Calculated properties

At the r²SCAN+rVV10 with HSE06 band edges level, Ca on Cd's site in wurtzite CdSe [P63mc] (with the pure elements as reservoirs) (remark: not checked against measurements) shows a formation energy with the Fermi level at midgap of -2.35 eV and a favoured charge state with the Fermi energy at the middle of the band gap of 0.00 e.

At the rev-vdW-DF2 with HSE06 band edges level, the point defect Er_{Zn} in ZnTe (zinc telluride) (Δμ_i = 0 for all elements, relative to the elemental phases) (remark: the guest's 4f shell is frozen; not checked against measurements) shows a formation energy with the Fermi level at midgap of -0.42 eV and a favoured charge state with the Fermi energy at the middle of the band gap of 1 e.

According to rev-vdW-DF2 with HSE06 band edges, the point defect Be_{Zn} in ordered Mg0.5Zn0.5O [Pmc2_1] (ordered structure, atoms exchanged with the bulk elements) (remark: not checked against measurements) has a formation energy with the Fermi level at midgap of -2.28 eV and a favoured charge state with the Fermi energy at the middle of the band gap of 0.00 e.

At the r²SCAN with HSE06 band edges level, the point defect Pb_{Ti} in tetragonal perovskite barium metatitanate (Δμ_i = 0 for all elements, relative to the elemental phases) (remark: the perfect host is probably unstable at 0 K; not checked against measurements) shows a formation energy with the Fermi level at midgap of 7.80 eV and a favoured charge state with the Fermi energy at the middle of the band gap of 0.00 e.

According to rev-vdW-DF2 with HSE06 band edges, Rh on In's site in InAl3As4 [P-43m] (an ordered alloy, with the pure elements as reservoirs) (remark: not checked against measurements) has a formation energy with the Fermi level at midgap of 1.86 eV and a favoured charge state with the Fermi energy at the middle of the band gap of 0.00 e.

According to rev-vdW-DF2 with HSE06 band edges, Pt on Ta's site in Ta3N5 [Cmcm] (on the 8f site with 6 N neighbours at a mean 2.09 Å, with the pure elements as reservoirs) (remark: not checked against measurements) has a formation energy with the Fermi level at midgap of 6.84 eV and a favoured charge state with the Fermi energy at the middle of the band gap of -1 e.

At the rev-vdW-DF2 with HSE06 band edges level, the point defect Mn_{i} in ordered Hf0.5Zr0.5O2 [P-1] (ordered structure, atoms exchanged with the bulk elements) (remark: a lower state may be missing; not checked against measurements) shows a formation energy with the Fermi level at midgap of 1.09 eV and a favoured charge state with the Fermi energy at the middle of the band gap of 2 e.

According to HSE06, the point defect P_{Se} in ordered ZnSe0.25S0.75 [P-43m] (ordered structure, atoms exchanged with the bulk elements) (remark: not checked against measurements) has a formation energy with the Fermi level at midgap of 1.74 eV, a favoured charge state with the Fermi energy at the middle of the band gap of -1 e, a formation energy (charge +1, Fermi level at VBM) of 2.14 eV, a formation energy (charge 0, Fermi level at VBM) of 2.57 eV and a formation energy (charge -1, Fermi level at VBM) of 3.26 eV.

According to HSE06, the point defect Na_{Ga} in luzonite Ga0.75Al0.25As [P-43m] (ordered structure, atoms exchanged with the bulk elements) (remark: not checked against measurements) has a formation energy with the Fermi level at midgap of 2.25 eV, a favoured charge state with the Fermi energy at the middle of the band gap of -2 e, a formation energy (charge 0, Fermi level at VBM) of 2.91 eV, a formation energy (charge -1, Fermi level at VBM) of 3.26 eV and a formation energy (charge -2, Fermi level at VBM) of 3.92 eV.

According to HSE06, the point defect Li_{i} in ordered In0.5Al0.5P [P-4m2] (Δμ_i = 0 for all elements, relative to the elemental phases) (remark: a lower state may be missing; not checked against measurements) has a formation energy with the Fermi level at midgap of -0.52 eV, a favoured charge state with the Fermi energy at the middle of the band gap of 1 e and a formation energy (charge +1, Fermi level at VBM) of -1.65 eV.

At the rev-vdW-DF2 with HSE06 band edges level, the point defect Ni_{Ge} in cristobalite-like germanium(IV) selenide [I-42d] (Δμ_i = 0 for all elements, relative to the elemental phases) (remark: not checked against measurements) shows a formation energy with the Fermi level at midgap of 1.36 eV and a favoured charge state with the Fermi energy at the middle of the band gap of -1 e.

At the r²SCAN with HSE06 band edges level, the point defect Ar_{i} in orthorhombic yttrium(III) fluoride [Pnma] (Δμ_i = 0 for all elements, relative to the elemental phases) (remark: a lower state may be missing; not checked against measurements) shows a formation energy with the Fermi level at midgap of 5.16 eV and a favoured charge state with the Fermi energy at the middle of the band gap of 0.00 e.